α-HGaO2 (Pnma), (010) surface, 4.5 Å film by DFT (r2SCAN) => EA 5.33 eV
WMoSSe3 (Pm, #6), nanosheet, 2 layers by rev-vdW-DF2 (remark: doubtful) => EA 4.52 eV
Pt3NiO8, sheet by DFT (r2SCAN) => EA 6.45 eV
cadmium tin oxide (CdSnO2) (P21/m, #11), (110) slab, 8.3 Å film by DFT (PBEsol) => EA 3.67 eV
calcium lanthanum hafnium oxide (CaLa2HfO6) (P21/c, #14), (010) slab, 9.0 Å film by HISS+SOC => EA 1.68 eV
zirconium titanium telluride (ZrTiTe3) (P21/m, #11), (010) slab, 3.8 Å film by r2SCAN+D3(BJ)-ATM => EA 4.71 eV
silver aluminium oxide (I-42d, #122), (110) slab, 7.0 Å film by HISS => EA 3.64 eV
calcium gallium iodide (CaGaI3) (C2/m, #12), (110) slab, 12.9 Å film by HSEsol => EA 2.55 eV
LaZrSbO6 (P312, #149), (11-20) slab, 10.8 Å film by DFT (PBEsol) => EA 4.00 eV
HfGeO4 (P-421m), (100) surface, 4.6 Å film by DFT (LDA) => EA 5.18 eV
calcium gold nitride (Ca2AuN) (Cmcm, #63), (110) slab, 6.8 Å film by r2SCAN+D4 => EA 2.28 eV
LiNbO3-type magnesium titanium trioxide (R3c, #161), (11-20) slab, 10.1 Å film by DFT (r2SCAN) => EA 4.02 eV
NaTl2CrCl6 (P-3m1), (10-10) surface, 11.9 Å film by r2SCAN+rVV10 => EA 3.98 eV
Cu2HfSe2Te (C2/m, #12), (110) slab, 11.5 Å film by DFT (PBEsol) => EA 4.52 eV
cadmium manganese bromide (CdMn2Br6), selenium at the bromine position in a sheet, 1 in 24 by hybrid DFT (HSE06) => EA 6.02 eV
Cd3O2Cl2 (P21/c), (010) surface, 10.1 Å film by rMGGAC => EA 4.28 eV
SnGeS3 (P21/c, #14), nanosheet, 1 layer by MS-B86bl => EA 3.41 eV
beryllium zinc selenide (BeZn3Se4) (R3m, #160), (11-20) slab, 5.8 Å film by HISS => EA 3.39 eV
cesium magnesium chloride (Cs2MgCl4) (I4/mmm, #139), (100) slab, 7.6 Å film by DFT (PBEsol) => EA 1.63 eV
strontium pyrotantalate (C2/m, #12), (110) slab, 11.2 Å film by r2SCAN+D3(BJ) => EA 1.72 eV
Bi2Se2Te, sulfur at the selenium position (3-fold site) in a sheet, 7.14% S by DFT (PBEsol) (remark: doubtful) => EA 4.55 eV
barium palladium oxide (BaPdO3) (C2/m, #12), (110) slab, 9.7 Å film by SOGGA => EA 2.21 eV
silver thallium sulfide (AgTlS) (Pnma, #62), (010) slab, 8.7 Å film by DFT (PBEsol) => EA 3.79 eV
indium monoarsenide (P42/mnm, #136), (001) slab, 10.8 Å film by DFT (r2SCAN) => EA 4.47 eV; vs lab value: InAs (F-43m): electron affinity = 4.9 eV (300 K)